First-principles data

[PBE] Pt2Ga3 (P-3m1), +1.5% biaxial strain in the (0001) plane, other dimensions held: computed bandgap = 0.0 eV